Computed values

[harmonic transition-state theory on r²SCAN+rVV10//rev-vdW-DF2] reaction MoO2(CH3C(O)CC(CH3)O)(acac)* → MoO2(acac)* + CH3C(O)CC(CH3)O* on Mo(110), acac: acetylacetonate (remark: the same calculation in rev-vdW-DF2 missed its lab check on barriers; close to its periodic image, so may depend on the cell's size; the barrier may be too low, as DFT didn't follow the whole path; the barrier may be far too high, as the path may not begin at the reactant's lowest pose): log10(kf/s⁻¹) at 200 °C = 3.7, log10(kf/s⁻¹) at 300 °C = 5.4, log10(kf/s⁻¹) at 400 °C = 6.6